Computed values

According to r²SCAN + SOC, C₁₈H₁₂Cl₂N₂O₄ (space group P1̄, no. 2) has an energy separation of the spin-split valence bands of 0.00 meV, a VB spin-splitting coefficient α of 0.00 eV Å, a CB spin splitting of 0.00 meV and a SOC-induced spin-splitting parameter α (conduction band) of 0.00 eV Å.
According to r2SCAN, CrSnS2 (space group R-3m) has a shear modulus of 27.8 GPa, an elastic modulus (E) of 73.4 GPa, a transverse contraction ratio of 0.32, a D_calc of 4.67 g/cm³, a modulus of hydrostatic compression of 65.6 GPa and an AU of 1.9.
At the r2SCAN level, Er₂FeGa₈ (space group P4/mmm, no. 123) (remark: metallic, and in good metals electrons carry most of the heat) shows a Pugh's ductility index (B/G) of 1.55, a longitudinal acoustic velocity of 4.32 km/s, a transverse sound velocity of 2.54 km/s, a mean sound speed of 2.82 km/s, a characteristic Debye temperature Θ of 323 K and a glass limit of κ_lat of 0.77 W m⁻¹ K⁻¹.
At the HSE06 level, Tl2CdF8 (space group C2/m) shows a calculated Eg (direct) of 3.58 eV, a calculated band-gap energy (incl. SOC) of 3.57 eV and a calculated SOC-corrected minimum direct gap of 3.57 eV.
According to HSE06, C₂₂H₁₆O₂ (space group Pc, no. 7) has a calculated Eg (direct) of 3.07 eV and a calculated band-gap energy (incl. SOC) of 2.97 eV.
At the r2SCAN level, La12Fe6Ga (space group Im-3) shows an average volume per atom of 28.3 Å³/atom.
At the r²SCAN+rVV10 level, Rb₂TaCl₄F₂ (space group C2/m, no. 12) shows a Ta NQCC (absolute value) of 1219 MHz, a highest Ta NQR frequency of 261 MHz, a principal component of the electric field gradient at the fluorine site of 2.03 ×10²¹ V/m² and a quadrupole asymmetry parameter for fluorine of 0.22.
According to r2SCAN, Sc₂MoMn (space group P4mm, no. 99) has an unscreened plasma energy of the conduction electrons of 2.75 eV, a minimum Drude plasma frequency over polarization directions of 1.72 eV, a lowest plasmon energy ħω_pl of 11.94 eV, a −ε1/ε2 at 633 nm of 0.04, a solar energy absorption of an opaque layer of 42 % and a visible light transmission (VLT) through a 10 nm film of 24 %.
According to r2SCAN, quaternary Heusler CrFeCoGa (space group F4̄3m, no. 216) has a reflectance at 450 nm of 44 %, a reflectance at 550 nm of 61 %, a reflectance at 633 nm of 62 % and a reflectance at 650 nm of 62 %.
At the r2SCAN level, CaLaAu2 (space group Amm2) shows a mean atoms-in-molecules (AIM) charge on Ca of 1.40 e, a mean atoms-in-molecules (AIM) charge on La of 1.49 e and a mean atoms-in-molecules (AIM) charge on Au of -1.45 e.
At the r²SCAN+U level, Li₂Co₃O₆ (space group Cc, no. 9) shows a m*_DOS (electrons) of 23 mₑ, an effective density of states at the conduction band edge at 300 K of 2.8e+21 cm⁻³, a spacing of the two lowest conduction bands in the spin channel of the CBM of 0.00 eV, a hole effective mass of 9.5 mₑ, a mh* (DOS) of 11 mₑ and a 300 K effective density of valence-band states NV of 9.7e+20 cm⁻³.
According to r2SCAN, Cs₃YTa₂O₈ (space group P3̄m1, no. 164) has an average volume per atom of 20.6 Å³/atom.